Simulation summary

Task: estimate the r²SCAN result for Ca8In [#139].
Answer: mean Bader charge on calcium atoms 0.36 e and mean Bader charge on indium atoms -2.91 e